DFT results

Task: estimate the r²SCAN result for cubic Y4PdAg (space group No. 216).
Answer: interband ε2 (3 eV) 7.4 and interband ε2 (5 eV) 6.1

Q: What does r²SCAN give for hexagonal Ca2Pt3Cu (space group No. 194)?
A: The wavelength (dip in reflectance) is 550 nm and the reflectance (dip in reflectance) is 51 %.